Crystal; Symmetry; System; Method; Remark; Result
Cu₂FeSc₈(110) slab; C2/m, #12; d_slab = 13.4 Å; r2SCAN meta-GGA; -; DOS within ~0.2 eV of E_F 0.880 states/eV per atom
Zn₂LaAs₂(101̄1) slab; P3̄m1, #164; d_slab = 9.7 Å; DFT (PBEsol); -; DOS within ~0.2 eV of E_F 0.418 states/eV per atom
ScAuAg; -; (100) film, about 9 Å thick, with Pd for the outermost Ag; DFT (PBEsol); -; DOS within ~0.2 eV of E_F 0.713 states/eV per atom
BaZn3Ga; I4mm; (100) surface, 4.5 Å film; r²SCAN+D3(BJ)-ATM+SOC; -; DOS within ~0.2 eV of E_F 0.614 states/eV per atom
Nb2Ir2In; P4/mbm; -; rev-vdW-DF2; -; DOS within ~0.2 eV of E_F 0.529 states/eV per atom
AlZr₆O(112̄0) slab; R3̄, #148; d_slab = 8.4 Å; HISS; -; DOS within ~0.2 eV of E_F 0.738 states/eV per atom
Cr₄Mo(100) slab; I4/m, #87; d_slab = 16.1 Å; MS0; -; DOS within ~0.2 eV of E_F 0.738 states/eV per atom
ullmannite (NiSbS); -; (001)-oriented surface, d_slab = 11.7 Å; DFT (PBEsol); -; DOS within ~0.2 eV of E_F 0.446 states/eV per atom
Cr₂CoTe₄; -; thin film exposing the (001) face, approximately 12 Å thick, indexed in the ordered unit cell, with S on the outermost Te sites; DFT (PBEsol); -; "DOS within ~0.2 eV of E_F 0.675 states/eV per atom; DOS spin polarization near E_F 49.94 %; maximum spin magnetic moment on a single atom 2.992 μB"
CoNiCu4; P3m1; (11-20) surface, 3.7 Å film; AM05; -; "DOS within ~0.2 eV of E_F 0.832 states/eV per atom; DOS spin polarization near E_F -57.71 %; maximum spin magnetic moment on a single atom 1.924 μB"
Ag₃Pd₂Mg₄(101̄0) slab; P3̄m1, #164; d_slab = 15.6 Å; r²SCAN+D3(BJ)-ATM; -; DOS within ~0.2 eV of E_F 0.361 states/eV per atom
PtRhMnMg; -; thin film exposing the (110) face, around 9 Å in thickness; HISS; -; "DOS within ~0.2 eV of E_F 0.217 states/eV per atom; DOS spin polarization near E_F -28.65 %; maximum spin magnetic moment on a single atom 4.463 μB"
RhLaP(112̄0) slab; P6₃/mmc, #194; d_slab = 4.1 Å; r2SCAN meta-GGA; -; DOS within ~0.2 eV of E_F 1.255 states/eV per atom
InMnHf₂(110) slab; P4/mmm, #123; d_slab = 8.9 Å; r2SCAN meta-GGA; -; DOS within ~0.2 eV of E_F 0.613 states/eV per atom
PtAg; P4/nmm; (110) surface, 7.9 Å film; HSE06 hybrid DFT; doubtful; DOS within ~0.2 eV of E_F 0.313 states/eV per atom
inverse Heusler Fe2CoSi; F-43m; (110) surface, 7.8 Å film; DFT-LDA; doubtful; "DOS within ~0.2 eV of E_F 0.800 states/eV per atom; DOS spin polarization near E_F -24.48 %"
HfAs(001) slab; Cmcm, #63; d_slab = 4.4 Å; optB86b-vdW; -; DOS within ~0.2 eV of E_F 0.556 states/eV per atom
CuAg₂Mg(100) slab; I4̄m2, #119; d_slab = 7.9 Å; DFT-LDA; -; DOS within ~0.2 eV of E_F 0.317 states/eV per atom
Ga₂ZrSc₂(101) slab; P4/mbm, #127; d_slab = 12.3 Å; DFT (PBEsol); doubtful: the cells may differ in a second way, such as a distortion that only some of them made, so their differences needn't come from the stated change; DOS within ~0.2 eV of E_F 1.078 states/eV per atom
AlCuNb(100) slab; I4mm, #107; d_slab = 4.3 Å; HSE06 hybrid DFT; -; DOS within ~0.2 eV of E_F 0.373 states/eV per atom
Sn₃Au₂(0001) slab; P6₃/mmc, #194; d_slab = 13.1 Å; r²SCAN+rVV10; doubtful; DOS within ~0.2 eV of E_F 0.529 states/eV per atom
Ni₄Pt₂Co₃(110) slab; C2/m, #12; d_slab = 9.7 Å; r2SCAN meta-GGA; -; "DOS within ~0.2 eV of E_F 0.907 states/eV per atom; DOS spin polarization near E_F -70.73 %; maximum spin magnetic moment on a single atom 2.158 μB"
AgCu6; Immm; (010) surface, 8.7 Å film; r2SCAN meta-GGA; -; DOS within ~0.2 eV of E_F 0.276 states/eV per atom
Sc4Te4Se; C2/m; (110) surface, 7.5 Å film; DFT-LDA; -; DOS within ~0.2 eV of E_F 0.687 states/eV per atom
Rb(001) slab; I4/mmm, #139; d_slab = 5.3 Å; LDA+SOC; doubtful; DOS within ~0.2 eV of E_F 1.360 states/eV per atom
PdCoV₂(110) slab; P4/mmm, #123; d_slab = 5.5 Å; r²SCAN+rVV10; -; DOS within ~0.2 eV of E_F 1.058 states/eV per atom
CuPt₂Y(100) slab; I4/mmm, #139; d_slab = 4.1 Å; r²SCAN+SOC; -; DOS within ~0.2 eV of E_F 0.457 states/eV per atom
LaY2Ni4Zn2; C2/m; (010) surface, 6.2 Å film; DFT (PBEsol); -; DOS within ~0.2 eV of E_F 0.696 states/eV per atom
SnTa; -; thin film exposing the (001) face, thickness ≈ 11 Å, Pb substituted for the outermost Sn; rev-vdW-DF2; -; DOS within ~0.2 eV of E_F 0.489 states/eV per atom
Mo₅Nb₄Ti; P4/mmm, #123; -; r²SCAN+rVV10+SOC; -; DOS within ~0.2 eV of E_F 0.832 states/eV per atom
YGe(001) slab; I4₁/amd, #141; d_slab = 10.6 Å; r2SCAN meta-GGA; -; DOS within ~0.2 eV of E_F 0.698 states/eV per atom
In₂PtSc(100) slab; I4/mmm, #139; d_slab = 6.7 Å; HSE06 hybrid DFT; doubtful; DOS within ~0.2 eV of E_F 0.597 states/eV per atom